Calculated properties

α-alumina (space group R-3c, #167), Mg_Al-Cl_O pair, charge +1, spin 1/2, about C1 symmetry, nucleus: Al with 6 O at 1.86 to 1.96 Å, 1.96 Å from the atom with the most spin by r2SCAN on HSE06 geometries (remark: this charge is never the stable one; the isotropic part lacks core polarization) -> ²⁷Al isotropic hyperfine coupling constant -13.4 MHz, ²⁷Al dipolar hyperfine coupling b (A_∥ = a_iso + 2b) 0.69 MHz